Computed values

[r2SCAN+rVV10] BaYAc2SbTe3 in P4/mmm, no. 123: surface energy of the most stable facet and termination = 0.44 J/m², work function of the most stable termination of the lowest-energy surface = 2.23 eV
[DFT (r2SCAN)] Cd4Ti8N7 in P-3m1, no. 164: bulk elastic modulus = 160 GPa
[DFT (r2SCAN)] LuCo2Si2 in I4/mmm, no. 139: cell volume per atom = 14 Å³/atom
[DFT (r2SCAN)] ThFe2B2 in Fddd, no. 70: magnetization M = 0.0 μB/atom
[DFT (r2SCAN)] Fe6GaAl in Cmmm: volumetric mass density = 7.42 g cm⁻³, energy relative to the most stable decomposition products = 7 meV atom⁻¹, atomisation energy per atom = 4.45 eV/atom, electronic DOS g(EF) = 0.40 per eV per atom
[DFT (PBEsol)] Ti2GaAl4Si in Cmmm, no. 65: bulk elastic modulus = 119 GPa
[revTPSS] Cu2Sb-type manganese aluminum germanide in P4/nmm, no. 129: formation energy = -0.3 eV/atom
[DFT (r2SCAN)] Ti9O17 in Cm: formation energy = -3.3 eV/atom
[hybrid DFT (HSE06)] Hg4Ge23 in Pm-3n, no. 223: calculated direct gap Eg^dir = 1.04 eV, calculated Eg (with SOC) = 0.75 eV
[DFT (r2SCAN)] calcium ferrate(VI) in I41/amd, no. 141: magnetization M = 0.0 μB/atom
[hybrid DFT (HSE06)] SnGeTe2 in R3m: calculated band gap = 0.6 eV
[DFT (r2SCAN)] W5As in P4/nmm, no. 129: volumetric mass density = 16.47 g cm⁻³, energy relative to the most stable decomposition products = 79 meV atom⁻¹, atomisation energy per atom = 7.08 eV/atom, electronic DOS g(EF) = 0.41 per eV per atom
[r2SCAN+D4] Bi2Se2S in R-3m, no. 166: bulk elastic modulus = 31 GPa
[DFT (r2SCAN)] CrVN2 in P-6m2, no. 187: cell volume per atom = 8 Å³/atom
[r2SCAN+rVV10] HfBi2 in Pnnm, no. 58, (130) surface: γ_surf = 0.9 J/m²
[DFT (r2SCAN)] La2HfRuO6 in P21/c, no. 14, (10-1) surface: γ_surf = 1.6 J/m²